DFT results

Within r2SCAN+rVV10, EtOH adsorbed on β-Si3N4(0001) with 6.0 NH2 and 6.0 NH per nm² (undissociated, 0.67 molecules/nm²) is found to have a deformation energy of the surface of 0.19 eV, a deformation energy of the adsorbate of 0.02 eV, an interaction energy of the deformed adsorbate and surface of -0.78 eV and a nonlocal dispersion term of the adsorption energy of -0.16 eV.
Within r²SCAN, a free-standing 0.92 nm thick (100) film of ZrN in Fm-3m (thickness 4 ML, temperature 300 K, current direction [011], resolved by atomic-sphere weights) is found to have a share of the ballistic conductance (layer 1 from the top, Zr/N) of 23.5 % and a share of the ballistic conductance (layer 2 from the top, Zr/N) of 26.5 %.
Within r2SCAN ΔSCF, a Ga atom (neighbours O at 1.81, 1.84, 1.86 and 1.86 Å; nearest metal Zn at 2.89 Å) in amorphous indium gallium zinc oxide with an atomic ratio of In:Ga:Zn = 1:3:6 (pristine, quenched model 1) (remark: not checked against measurements; a learned potential made the glass) is found to have a core-level Ga 2p binding-energy shift (relative to its element's mean in the defect-free film) of -0.35 eV.
The recoil ejection of SiH3 from the surface of Si(111), with one H on each top Si atom, then modified (added H: 5.2 per nm²) (3.931 eV center-of-mass recoil of SiH3 along the outward normal, with its Si atom 0.55 Å below the highest atom and 1 Si-Si bond to the substrate, cell area 1.15 nm², T = 0 K, one trajectory) was studied in r2SCAN molecular dynamics, where its greatest force pulling the SiH3 back equals 2.07 eV/Å, its rise of the SiH3 at the greatest force equals 0.68 Å, its angle of its flight from the normal (as the SiH3 comes clear) equals 2 degrees, its kinetic energy of its lateral motion (as the SiH3 comes clear) equals 0.00 eV, its kinetic energy of its rotation and vibration (as the SiH3 comes clear) equals 0.00 eV and its kinetic energy of the slab (as the SiH3 comes clear) equals 0.29 eV.
Within rev-vdW-DF2//r2SCAN+rVV10, the reaction CHO2* + H* → H2 + CO2* at a full inhibitor layer of HCOOH (bound by HCOOH + OH* → CHO2* + H2O; 4.5 per nm²) on amorphous Al2O3 with 7.2 OH/nm² (A = 1.11 nm² per cell) (remark: r2SCAN+rVV10 missed its lab check on layers' densities and losses; a product that is written as adsorbed lies loose; one patch of a glass that a learned potential made; other bonds change too; the initial surface has a lower form; the slab has a lower form) is found to have a reaction energy (to the separated products) of 0.84 eV.
oxygen vacancy (V_O) in amorphous gallium zinc oxide with Ga:Zn = 5:1 (174-atom supercell, sample 4) was studied in HSE06 (remark: a learned potential made the glass; not checked against measurements; the RPA puts such levels lower in energy), where its transition level below conduction band (+2/0, between each charge's most stable site) equals 0.69 eV.
Within r2SCAN+rVV10, boron-doped GaN, hexagonal BN-like polymorph with planarity enforced, 4.17% cation-site doping (epitaxially strained to the (0001) plane of the wurtzite phase at -2% biaxial strain, single Ga46B2N48 SQS) is found to have an effective coordination number of Ga of 3.1, a mean bond length of Ga of 1.835 Å, an effective coordination number of B of 3.0, a mean bond length of B of 1.464 Å, an effective coordination number of N of 2.9 and a mean bond length of N of 1.791 Å.
the SiHF* → SiH* + F* step on ruthenium/silicon-terminated CsCl-type RuSi(110) was studied in r2SCAN+rVV10//rev-vdW-DF2 (remark: the same calculation in rev-vdW-DF2 missed its lab check; the saddle has no imaginary mode on a rigid slab), where its activation barrier from the adsorbed reactant equals 0.80 eV.
the aqueous conversion of [Zr(C2O4)2(H2O)4] (square antiprismatic, singlet, ligand bound by 4 carboxyl O) to [Zr(C2O4)2(H2O)3] (capped octahedral, singlet, ligand bound by 4 carboxyl O) (balanced by liquid water; ligand, in any protonation state: oxalate) was studied in PBE0-D3(BJ)/SMD//B3LYP-D4 with no outer waters (remark: not checked against measurements), where its standard Gibbs energy change at 25 °C equals 3.8 kJ/mol.
Within ωB97M-V//ωB97X-D3(BJ), the product complex of the gas-phase reaction Si(CH3)3(NHSi(CH3)3) + Si(NH2)(OSiH3)3 → Si(CH3)3(NHSi(OSiH3)3) + Si(CH3)3(NH2) (singlet; second reactant: a molecular model of an amino group on oxide; surface modeled: silicon oxynitride) (remark: not checked against measurements) is found to have an enthalpy at 298 K relative to the separated reactants of -39.7 kJ/mol.
the Langmuir–Hinshelwood step MoCl4* + Zn* → MoCl3* + ZnCl* on the (110) surface of Mo precovered with 14.3 Zn per nm² (in-plane cell area 1.12 nm²) was studied in rev-vdW-DF2 (remark: this method missed its lab check on clean surfaces' barriers; the clean surface's value is doubtful), where its energy of the transition state less that on the clean surface, both relative to the gas equals 4.20 eV.
Within RPBE-D3//r2SCAN+rVV10, NF3 on pristine cubic (bixbyite) In2O3(111) (undissociated, 0.56 molecules/nm²) (remark: not checked against measurements; at best metastable, as a reacted form is lower in r2SCAN+rVV10) is found to have an adsorption energy (negative if bound) of -0.15 eV.